Calculated properties

* tetragonal Tm2Cr2O7 (space group I4_1/a): r²SCAN+U formation energy per atom -3.0 eV atom⁻¹
* monoclinic SrCoMoN3 (space group P2_1/c): r²SCAN+rVV10 formation energy per atom -0.6 eV atom⁻¹
* GeS2 (space group I41/a): hybrid DFT (HSE06) formation energy per atom -0.4 eV atom⁻¹ [measured: GeS2 (phase not stated): formation enthalpy = -125.4 kJ/mol (298 K)]
* trigonal Pd5As3 (space group P3_121): r²SCAN+rVV10 formation energy per atom -0.3 eV atom⁻¹
* rhombohedral CoAl3O6 (space group R32): r²SCAN+U formation energy per atom -2.8 eV atom⁻¹
* cubic Fe3In (space group Pm-3m): DFT (r2SCAN) formation energy per atom 0.1 eV atom⁻¹
* monoclinic Al2Te3 (space group C2/m), spin polarization neglected: r²SCAN+rVV10 formation energy per atom -0.5 eV atom⁻¹ [measured: Al2Te3 (phase not stated): formation enthalpy = -78 kcal/mol, or -0.676 eV/atom (298 K, combustion microbomb calorimetry)]
* TiCO3 (space group P21): r²SCAN+U+rVV10 formation energy per atom -2.4 eV atom⁻¹